First-principles data

Al/AlP stack on (110) silicon (AlP thickness: 1 atomic layers) by GGA-PBEsol → log₁₀ of the areal density of midgap states 13.99 per eV and cm², work of separation W_sep 2.04 J/m^2